{"compound": "initially bare TiN(111), ending in Ti, then modified (N replaced by 3 Cl: 3.2 per nm²)", "system": "recoil ejection of Cl from the surface, kick along the outward normal to the Cl atom, which has 3 Cl-Ti bonds to the surface and is outermost, 0.93 nm² cell at 0 K, one trajectory after a recoil of 5.047 eV", "method": "r2SCAN molecular dynamics", "magnetic moment within the Cl's atomic spheres (at 10.07 fs) [μB]": 0.00, "magnetic moment within the Cl's atomic spheres (at 21.82 fs) [μB]": 0.00, "magnetic moment within the Cl's atomic spheres (at 35.43 fs) [μB]": 0.01, "magnetic moment within the Cl's atomic spheres (at 48.54 fs) [μB]": 0.01, "magnetic moment within the Cl's atomic spheres (at 65.38 fs) [μB]": 0.13, "magnetic moment within the Cl's atomic spheres (at 85.03 fs) [μB]": 0.28}